r2SCAN ΔSCF on r2SCAN+rVV10 geometries run on bare TiSi2 (001) substrate (C54 phase), N atom (in C12H29N3Ta; bonded to 2 C and Ta, and to Ti of the surface) of reacted Ta(NtBu)(NEt2)3 (split into C12H29N3Ta (on Si and Ti) and C4H10N (on Si and Ti)), θ = 0.64 nm⁻² (remark: not checked against measurements; the thin slab distorts; the surface is metastable, as it has a lower form; other products may be lower) finished: core-level N 1s binding-energy shift (relative to N bonded to 2 C and Ta in gaseous Ta(NtBu)(NEt2)3, after adding the adsorbate-free surface's work function) = -0.56 eV, initial-state part of the N 1s shift (relative to N bonded to 2 C and Ta in gaseous Ta(NtBu)(NEt2)3, after adding the adsorbate-free surface's work function) = 1.28 eV, final-state (screening) part of the N 1s shift (relative to N bonded to 2 C and Ta in gaseous Ta(NtBu)(NEt2)3, after adding the adsorbate-free surface's work function) = -1.84 eV
LAK on r2SCAN geometries run on reduced-density amorphous InGaZnO4 (ρ = 5.24 g cm⁻³), In atom (bonded to 6 O; 3.07 Å from the defect) at interstitial H (charge -1; as H on metal; nearest metals Zn at 1.7 Å, Zn at 1.8 Å, In at 3.1 Å, In at 3.4 Å and Zn at 3.7 Å) (remark: such values missed their lab check, which had only other elements; a learned potential made the glass; the structure isn't a minimum in HSE06; usually not the lowest form at this charge; includes a lasting rearrangement of the glass) finished: quadrupole coupling C_Q of ¹¹⁵In = -148 MHz
r2SCAN+rVV10 run on thiophene adsorbed on amorphous SiO2 with 4.1 Si-CH3 per nm², coverage 0.69 per nm², intact (remark: one small patch, and a learned potential made the glass) finished: deformation energy of the surface = 0.02 eV, deformation energy of the adsorbate = 0.00 eV, interaction energy of the deformed adsorbate and surface = -0.59 eV, nonlocal dispersion term of the adsorption energy = -0.41 eV
CCSD(T)//ωB97X-D3(BJ) run on the gas-phase dissociative electron attachment e⁻ + CF3I → CF3 + I⁻ (remark: not checked against measurements) finished: thermochemical threshold energy at 0 K = -0.70 eV
PBEsol ΔSCF on r2SCAN+rVV10 geometries run on clean Ru(0001), O atom (in C8H8O2Ru; bonded to C, and to Ru of the surface; one of 2 alike) of reacted tricarbonyl(1,3-cyclohexadiene)ruthenium (split into C8H8O2Ru (on Ru) and CO (on Ru)), θ = 0.99 nm⁻² (remark: its lab check passed, but had no case like this; other products may be lower) finished: core-level O 1s binding energy (from the Fermi level, calibrated to one measured line) = 530.86 eV
optB88-vdW//rev-vdW-DF2 run on CH3CCHC(CH3)O adsorbed on Mo(110) (remark: the same calculation in rev-vdW-DF2 missed its lab check) finished: formation energy (against CH4(g), H2O(g) and H2(g)) = 2.31 eV
harmonic transition-state theory on rev-vdW-DF2 run on elementary step Si3H8* → SiH3SiHSiH3* + H* on the Ru/Si-terminated (110) surface of RuSi in the CsCl structure type (remark: this method missed its lab check on barriers; the surface itself rearranges; it probably has a faster way to split) finished: log10 of the reaction probability per collision from the gas (300 °C) = 0.0
a collision-limit estimate on r2SCAN-D4//PBE0-D3(BJ) run on gas-phase reaction GeCl3(OSiH3) → GeCl2(OSiH3) + Cl (remark: not checked against measurements) finished: log10 of an upper bound on the high-pressure rate constant in s⁻¹ (200 °C) = -23.9, log10 of an upper bound on the high-pressure rate constant in s⁻¹ (300 °C) = -16.8, log10 of an upper bound on the high-pressure rate constant in s⁻¹ (400 °C) = -11.8
r2SCAN meta-GGA run on amorphous In-Sb oxide (In:Sb = 5:1) (remark: a learned potential made the glass; not checked against measurements; this method's gaps are too narrow, to judge by measurements on In-Ga-Zn oxides; larger cells give narrower gaps) finished: calculated gap with tail states = 1.07 eV
r2SCAN-D4//ωB97X-D3(BJ) run on electron-induced dipolar dissociation of gaseous CF2Cl2 into F⁻ and CFCl2⁺ (remark: not checked against measurements) finished: thermochemical threshold energy at 0 K = 9.69 eV
r2SCAN+rVV10 run on otherwise bare Si(001)-(2×1), reaction AsH2* → AsH* + H* (decomposition of an adsorbed fragment; the group's H moves to a surface Si atom that is bonded to its site, and its As atom bonds to a surface Si atom that is bonded to its site) at neighbouring atoms of two dimers in one row (Si-AsH2 and Si-H), surface supercell of 2.36 nm² (remark: not checked against measurements; a state with two lone dangling bonds may have a lower, spin-polarized form; the reference surface isn't in its lowest form) finished: reaction energy = -0.44 eV
r2SCAN on r2SCAN+rVV10 geometries run on HfO2(-111) (monoclinic, hydroxylated, 2.3 terminal OH nm⁻² + 2.3 bridging OH nm⁻²), C atom (in C6H15HfN2; bonded to 3 H and C; C-C 1.53 Å) of the adsorbed product of the step O-Hf(NEtMe)3* → O-Hf(NEtMe)(NMeCHMe)* + HNEtMe (earlier: Hf(NEtMe)4 binds at O-H and loses NEtMe as HNEtMe), θ = 0.76 nm⁻² (remark: the product may have lower forms) finished: Bader charge of C (ground state) = -0.02 e, Bader charge of C (with the core hole, counting its charge) = -1.11 e, adsorbate's gain of Bader electrons with the core hole (which overstates the charge transfer) = 0.17
scalar-relativistic r2SCAN run on Be + Ge system (two neutral atoms in free space), lowest-energy spin-unrestricted solution found finished: net number of unpaired spins (0.35 Å apart) = 0.00, net number of unpaired spins (0.4 Å apart) = 0.00, net number of unpaired spins (0.45 Å apart) = 0.00, net number of unpaired spins (0.5 Å apart) = 0.00, net number of unpaired spins (0.6 Å apart) = 0.00, net number of unpaired spins (0.7 Å apart) = 0.00
binary-encounter-Bethe (BEB) theory on Hartree-Fock orbitals with an ωB97M-V threshold run on gaseous Ga(vinyl)3, name: trivinylgallium (remark: not checked against measurements) finished: peak total electron-impact ionization cross section = 17.5 Å², electron energy at the peak of the ionization cross section = 72 eV
rev-vdW-DF2 run on unmodified TiN (100) surface, ordered monolayer of the carboxylic acid C7H6O2 (R-COOH → RCOO* + ½ H2, R = phenyl) (remark: this kind of calculation missed its lab check) finished: packing density with the lowest energy per molecule (out of 3.2, 3.74 and 4.48) = 4.48 molecules/nm²
r2SCAN+rVV10 run on polar orthorhombic (Pca21) HfO2 with Sr on 3.12% of the cation sites and compensating vacancies on 1.56% of the O sites, (111) film at +3% biaxial strain, one quasi-random Hf31SrO63 cell, single domain, axis 1 the long one and 3 along the polarization as counted from fluorite (remark: functionals disagree widely) finished: clamped-ion piezoelectric constant e33 = 0.55 C/m², internal-strain part of the piezoelectric constant e33 = -2.31 C/m²